Calculated properties

Formula  Space group  Case  Functional  Strain energy Es [meV atom⁻¹]  ⟨σ∥⟩ (tension positive) [GPa]
monoclinic In2ScGaN4  Cm  biaxially strained by +1% in the (100) plane  MACE-MPA-0 (machine-learned potential)  2.635  3.505